## ordered Ga0.5Al0.5As (space group Pmn21)
DFT-PBE results
computed E_gap: 0.90 eV

## hexagonal HfB2
DFT-PBEsol results
lattice constant a: 3.129 Å
c-axis length: 3.452 Å
calculated density: 11.36 g cm⁻³
average nearest-neighbor distance: 2.037 Å
shortest Hf–X distance (X in the first shell): 2.498 Å
longest Hf–neighbour distance in the first coordination sphere: 2.498 Å
experiment: a = 3.141, c = 3.47 Å (ZrB2 type, hexagonal, X-ray diffraction), density = 11.01 g/cm³

## DyLaRu6C4 (space group P6/mmm), +3.6% biaxial strain parallel to (11-20), zero out-of-plane strain
DFT-PBE results
remark: doubtful
E(ε) − E(0): 61.95 meV per atom

## TaMoS2Se2 (space group P-6m2), (0001)-plane biaxial strain: +1.5%
PBE+D3(BJ) results
remark: doubtful: the average over energy may be far from the value at the Fermi level itself, and can even change the other way
electronic density of states near the Fermi level (within about 0.2 eV): 0.427 states/eV per atom